Nb₂Re₂S₇Te (space group Pm, #6), uniaxially strained by +1.5% along [010] | r2SCAN+D3(BJ) | direction-averaged hole mass m_h (harmonic mean) 0.968 m_0 | strain energy E_s 2.567 meV atom⁻¹ | σ (uniaxial, tension positive) 2.800 GPa